| Compound | Symmetry | Case | Functional | Remark | Result |
|---|---|---|---|---|---|
| Sc3Zr | No. 12 | neutral Zr vacancy (VZr), periodic cell with 32 atoms | r²SCAN+SOC | - | DOS within ~0.4 eV of EF 1.492 states/eV per atom |
| Ta2Nb5 | No. 12 | - | GGA-PBEsol | - | DOS within ~0.4 eV of EF 1.344 states/eV per atom |
| NbGe2 | P3212 | V substituting for Nb, 1 in 9 | vdW-DF3-opt1 | - | DOS within ~0.4 eV of EF 0.379 states/eV per atom |
| MgY2Rh4P3 | C222 | - | r²SCAN-L | - | DOS within ~0.4 eV of EF 0.453 states/eV per atom |
| Co2AuSn | Pmmm | neutral Sn-on-Au antisite, under +1% of biaxial strain in the (100) plane ({110} on the underlying tetragonal axes), 32-atom cell | GGA-PBEsol | - | DOS within ~0.4 eV of EF 1.058 states/eV per atom; spin polarization near EF -32.29 %; net magnetic moment of the simulation cell (spin only) 6.51 Bohr magnetons; maximum site-projected spin moment 0.539 Bohr magnetons |
| V4Mo3 | No. 166 | - | GGA-PBEsol | - | DOS within ~0.4 eV of EF 0.932 states/eV per atom |
| Y4AlS3 | Cmmm | Ga substituting for Al, 1 in 4 | HSE | - | DOS within ~0.4 eV of EF 0.294 states/eV per atom |
| L12 Ni3Sn | Pm-3m | Lu substituting for Sn, 1 in 8 | HSE | - | DOS within ~0.4 eV of EF 0.491 states/eV per atom |
| TaCuZn2 | No. 99 | - | r²SCAN+SOC | - | DOS within ~0.4 eV of EF 0.382 states/eV per atom |
| LaLu3Co2Sn5 | Cm | - | r²SCAN | - | DOS within ~0.4 eV of EF 0.531 states/eV per atom; E_mix (ref. Lu4Co2Sn5 and La4Co2Sn5, both C2/m) -3.331 meV/atom |
| YbRhIn5 | No. 123 | Ca replacing Yb (CaYb), on 1 of 4 sublattice sites | HSE12s | doubtful | DOS within ~0.4 eV of EF 0.333 states/eV per atom |
| Sr2Pt4PdGa3 | No. 115 | Si replacing Ga (SiGa) (8-fold site), on 1 of 12 sublattice sites | GGA-PBEsol | - | DOS within ~0.4 eV of EF 0.417 states/eV per atom |
| InTe | Fm-3m | I substituting for Te, 1 in 16 | DFT-LDA | - | DOS within ~0.4 eV of EF 0.478 states/eV per atom |
| TaNb6C2N5 | P-6m2 | - | r²SCAN | - | DOS within ~0.4 eV of EF 0.367 states/eV per atom |
| NbNi2Si2 | No. 139 | - | r²SCAN | - | DOS within ~0.4 eV of EF 0.549 states/eV per atom |
| TiCuAl4 | I4/mmm | - | HSEsol | - | DOS within ~0.4 eV of EF 0.592 states/eV per atom |